With DFT (PBEsol), we obtain for O3-CoNaO$_2$ (-1% strain applied along the [1$\bar{1}$00] axis) (remark: doubtful) a m$_e$* of 1.05 m₀. Calculations on LaPS (No. 62) with r2SCAN meta-GGA yield a m$_e$* of 0.35 m₀.